DFT results

Cu3SbTe4 (P-43m) by r2SCAN meta-GGA => crystal density 6.117 g/cc, mean nearest-neighbour distance 2.598 Å, unit cell dimension a 6.067 Å, average bond length from Te to its 4 closest atoms 2.633 Å
LuNbS3O (C2) by r2SCAN meta-GGA (remark: doubtful) => mean clamped-ion dielectric constant 8.242, n∞ (orientational average) 2.871